Simulation summary

Compound; System; Functional; Remark; Quadrupole coupling C_Q of ¹¹⁵In [MHz]; Field-gradient asymmetry η
amorphous InGaZnO4; In atom (bonded to 4 O at 2.02 to 2.18 Å), defect-free, quenched sample 4; DFT (r2SCAN); "such values missed their lab check, which had only other elements; a learned potential made the glass"; -147; 0.52